| Formula | System | Method | Remark | Result |
|---|---|---|---|---|
| chlorine incorporated in place of oxygen in an amorphous InGaZnO₄ network quenched at 270 kelvin per picosecond | charge -1, as a chloride ion, with two electrons trapped near it, with Cl bonded to Ga at 2.21 Å, Ga at 2.29 Å, In at 2.95 Å | DFT-r2SCAN | a learned potential made the glass | highest harmonic wavenumber of the defect's atoms, with the host held 355 cm-1; Bader charge of that Cl -0.63 e |
| amorphous SiO2 with 4.1 OH per nm² | bis(ethylbenzene)molybdenum adsorbed, 1.45 nm² cell | optB88-vdW//r²SCAN+rVV10 | not checked against measurements; one patch of a glass that a learned potential made; the slab has a lower form | molecular adsorption energy (negative if bound) -1.46 eV |